rVV10 run on Sn₄S₃SeTe₄ in P3m1, No. 156, neutral selenium antisite on the sulfur site (site 3 of 3), vs. pure elements, 36 atoms/cell finished: formation energy = 0.10 eV
MACE-MPA-0 (machine-learned potential) run on CaPd₂Ag₄ in I4/mmm, No. 139, neutral palladium antisite on the silver site, vs. pure elements, 28 atoms/cell finished: formation energy = -0.26 eV
DFT (PBEsol) run on CuGa₂Te₄ in P4̄2m, No. 111, neutral gallium antisite on the copper site, vs. pure elements, 28 atoms/cell finished: formation energy = -0.96 eV
DFT (r2SCAN) run on In₅AlAs₆ in Pm, No. 6, neutral arsenic interstitial, vs. pure elements, 24 atoms/cell finished: formation energy = 2.98 eV